{"formula": "Ni14IrGa", "sg": "Amm2", "xc": "r2SCAN", "on-site magnetic moment m_Ir [μB]": 0.42}
{"formula": "orthorhombic V6CrRu5", "sg": "Immm, #71", "xc": "r2SCAN", "on-site magnetic moment m_Cr [μB]": -1.34}
{"formula": "monoclinic HgPaI6", "sg": "C2/m, #12", "xc": "r2SCAN+rVV10", "on-site magnetic moment m_Pa [μB]": 1.03}
{"formula": "rhombohedral Li7RhO6", "sg": "R3, #146", "xc": "r2SCAN", "on-site magnetic moment m_Rh [μB]": 0.89}
{"formula": "rhombohedral Sc4Co2CuZn", "sg": "R-3m, #166", "xc": "r2SCAN", "on-site magnetic moment m_Co [μB]": 1.40, "on-site magnetic moment m_Cu [μB]": -0.04, "on-site magnetic moment m_Zn [μB]": -0.05}
{"formula": "rhombohedral Ba2Ni2Rh", "sg": "R-3m, #166", "xc": "r2SCAN+rVV10", "on-site magnetic moment m_Ba [μB]": 0.04, "on-site magnetic moment m_Ni [μB]": 0.03, "on-site magnetic moment m_Rh [μB]": 0.05}
{"formula": "trigonal Cs3NaCr2Br9", "sg": "P-3m1, #164", "xc": "r2SCAN+U+rVV10", "on-site magnetic moment m_Cr [μB]": 3.28}
{"formula": "Fe2Sn", "sg": "Pnma", "xc": "r2SCAN", "on-site magnetic moment m_Sn [μB]": -0.07}
{"formula": "TlMgUBr6", "sg": "P-31c", "xc": "r2SCAN+U", "on-site magnetic moment m_U [μB]": 2.79}
{"formula": "monoclinic Co2PdPt8", "sg": "C2/m, #12", "xc": "r2SCAN", "on-site magnetic moment m_Co [μB]": 2.29, "on-site magnetic moment m_Pd [μB]": 0.17}
{"formula": "monoclinic RbKCrS3", "sg": "C2/c, #15", "xc": "r2SCAN+rVV10", "on-site magnetic moment m_Cr [μB]": 2.01}
{"formula": "orthorhombic Ni14PtCu", "sg": "Amm2, #38", "xc": "r2SCAN", "on-site magnetic moment m_Pt [μB]": 0.26}
{"formula": "Ti4Co2Ni3", "sg": "C2/m", "xc": "r2SCAN", "on-site magnetic moment m_Co [μB]": -1.35}
{"formula": "Rb2CeCuF8", "sg": "P-1", "xc": "r2SCAN+U", "on-site magnetic moment m_Cu [μB]": 0.78}
{"formula": "Fe2CoGa", "sg": "P4/mmm", "xc": "r2SCAN", "on-site magnetic moment m_Fe [μB]": 2.78, "on-site magnetic moment m_Co [μB]": 1.76, "on-site magnetic moment m_Ga [μB]": -0.14}
{"formula": "trigonal CsRbPuBr6", "sg": "P-31c, #163", "xc": "r2SCAN+rVV10", "on-site magnetic moment m_Pu [μB]": 4.00, "on-site magnetic moment m_Br [μB]": -0.03}